Calculations on Sb4S3 in Pnma with HSE06+D3 (remark: relaxed again to an a axis 6% shorter than its try's) yield a HSE06 integrated intensity of the strongest infrared band of 355 km/mol per formula unit, a volume-normalized sum of all IR mode intensities calculated with HSE06 of 9.76 km/mol per Å³, a HSE06 intensity of the strongest IR band as a share of the total IR intensity of 19 % and a frequency of the highest optical mode at Γ calculated with the HSE06 hybrid functional, neglecting LO–TO splitting of 350 cm-1.